With r²SCAN, we obtain for AuReN2 (space group P6_3/mmc) a net magnetization of 0.00 μB per atom. With r²SCAN, we obtain for MgPt3B2 (space group P6_222) a net magnetization of 0.00 μB per atom. Calculations on BiZn6IO8F8 (space group P2/m) with r2SCAN+rVV10 yield a net magnetization of 0.00 μB per atom. With r²SCAN, we obtain for SrScSb (space group I4/mmm) (remark: the magnetic order is undecided) a net magnetization of 0.27 μB per atom.